Calculated properties

DFT-PBEsol run on hcp hafnium, at 1 GPa finished: density of states within about 0.2 eV of the Fermi level = 0.794 states/eV per atom, mean Fermi velocity = 3.527 10⁵ m/s, Drude plasma energy (mean over directions) = 4.259 eV, Drude plasma energy (in the basal plane) = 4.168 eV, Drude plasma energy (along c) = 4.437 eV, resistivity times mean free path, ρλ (mean over directions) = 13.52 10⁻¹⁶ Ω m²
DFT-PBE run on L12 LaPd3 [Pm-3m] (remark: doubtful) finished: density of states within about 0.2 eV of the Fermi level = 0.254 states/eV per atom